DFT results

With ωB97M(2) with measured sublimation enthalpies, we obtain for the reaction Mo(CH2CHCH2)Cp(CO)2(g) + 6 O3(g) → Mo(s) + 10 CO2(g) + 5 H2(g) (remark: the same calculation in ωB97M-V missed its lab check) a reaction enthalpy at 298 K of -49.48 eV.
With ωB97M-V with measured sublimation enthalpies, we obtain for the reaction Ru(acac)3(g) + 3/2 CH3CH2OH(g) → Ru(s) + 3/2 CH3CHO(g) + 6 C2H4(g) + 3 CO2(g) (acac: acetylacetonate) (remark: this method missed its lab check) a reaction enthalpy at 298 K of 3.22 eV.
With ωB97M-V with measured sublimation enthalpies, we obtain for the reaction Rh(acac)(cod)(g) + 53/4 O2(g) → Rh(s) + 13 CO2(g) + 7 H2(g) + 5/2 H2O(g) (acac: acetylacetonate, cod: 1,5-cyclooctadiene) (remark: this method missed its lab check) a reaction enthalpy at 298 K of -55.20 eV.